Calculated properties

DD-PBE0 on HSE06 geometries gives a Hf dopant on a Si site complexed with the Na interstitial in alpha-quartz silica (P3221) (charge 0, spin 1/2, about C1 symmetry, nucleus: O with 1 Si at 1.59 Å, 1 Hf at 2.03 Å and 1 Na at 2.25 Å, 2.03 Å from the atom with the most spin) (remark: this charge is never the stable one) an a_iso(¹⁷O) of -15.4 MHz, a ¹⁷O dipolar hyperfine coupling T (A∥ = a_iso + 2T) of -3.82 MHz, a quadrupolar coupling constant χ of oxygen-17 of -2.95 MHz and a Voronoi atomic spin population ρ of 0.068 electrons.
DD-PBE0 on HSE06 geometries gives C on O's site next to Mg on Hf's site in HfO2 (Pca21) (charge +1, spin 1/2, on the O site with 3 Hf at a mean 2.10 Å, about C1 symmetry, nucleus: O with 1 C at 1.39 Å, 1 Mg at 2.13 Å and 2 Hf at 2.29 to 2.64 Å, 1.39 Å from the atom with the most spin) (remark: the electron may be partly the host's own) an a_iso(¹⁷O) of -17.6 MHz, a ¹⁷O dipolar hyperfine coupling T (A∥ = a_iso + 2T) of -20.2 MHz, a quadrupolar coupling constant χ of oxygen-17 of -7.47 MHz and a Voronoi atomic spin population ρ of 0.113 electrons.
r2SCAN on HSE06 geometries gives an As dopant on a Ge site complexed with a Si dopant on a Ge site in argutite (germanium dioxide) (charge 0, spin 1/2, about C2v symmetry, nucleus: O with 1 Si at 1.78 Å, 1 Ge at 1.93 Å and 1 As at 1.95 Å, 1.95 Å from the atom with the most spin, mean of 2 alike) (remark: this charge is never the stable one; in a test radical the isotropic part was over 25% off the all-electron value) an a_iso(¹⁷O) of -88.5 MHz and a ¹⁷O dipolar hyperfine coupling T (A∥ = a_iso + 2T) of -16.0 MHz.
PBEsol on HSE06 geometries predicts that a Sc dopant on a Hf site in HZO (Pc) (polar orthorhombic phase, Hf and Zr in alternate (001) planes, charge +1, spin 1, about C1 symmetry, nucleus: O with 2 Hf at 2.02 to 2.23 Å and 1 Zr at 2.17 Å, 2.56 Å from the atom with the most spin) (remark: a lower, rearranged state exists) has an a_iso(¹⁷O) of -5.04 MHz, a ¹⁷O dipolar hyperfine coupling T (A∥ = a_iso + 2T) of -10.2 MHz, a quadrupolar coupling constant χ of oxygen-17 of 1.81 MHz and a Voronoi atomic spin population ρ of 0.132 electrons.
DD-PBE0 on HSE06 geometries gives a Ge dopant on a Zr site complexed with the F interstitial in monoclinic zirconia (P21/c) (charge 0, spin 1/2, about C1 symmetry, nucleus: O with 3 Zr at 2.04 to 2.11 Å, 4.58 Å from the atom with the most spin) (remark: a lower, rearranged state exists) an a_iso(¹⁷O) of -4.51 MHz, a ¹⁷O dipolar hyperfine coupling T (A∥ = a_iso + 2T) of -3.26 MHz, a quadrupolar coupling constant χ of oxygen-17 of -0.79 MHz and a Voronoi atomic spin population ρ of 0.019 electrons.
DD-PBE0 on HSE06 geometries predicts that a N dopant on an O site complexed with a N dopant on an O site in B1 magnesium oxide (charge -1, spin 1/2, about D2h symmetry, nucleus: O with 6 Mg at 2.05 to 2.16 Å, 3.02 Å from the atom with the most spin, mean of 4 alike) has an a_iso(¹⁷O) of 4.10 MHz, a ¹⁷O dipolar hyperfine coupling T (A∥ = a_iso + 2T) of -0.30 MHz, a quadrupolar coupling constant χ of oxygen-17 of 0.58 MHz and a Voronoi atomic spin population ρ of -0.002 electrons.
r2SCAN on HSE06 geometries gives a N dopant on an O site complexed with the Cu interstitial in alpha-alumina (charge -1, spin 1/2, about C1 symmetry, nucleus: O with 3 Al at 1.82 to 1.88 Å and 1 Cu at 2.01 Å, 2.53 Å from the atom with the most spin) (remark: this charge is never the stable one; in a test radical the isotropic part was over 25% off the all-electron value) an a_iso(¹⁷O) of -169 MHz and a ¹⁷O dipolar hyperfine coupling T (A∥ = a_iso + 2T) of -18.4 MHz.